With r2SCAN+rVV10, we obtain for a surface O atom (bonded to 2 Zr, and to B of the adsorbate; level with the adsorbate-free surface's top heavy atom) beside intact adsorbed BF3 on bare ($\bar{1}$11) surface of monoclinic ZrO$_{2}$ (surface coverage 0.75 nm⁻²) a shortest bond length O-Zr of 2.09 Å, a longest bond length O-Zr of 2.20 Å and a bond length O-B (to the adsorbate) of 1.41 Å.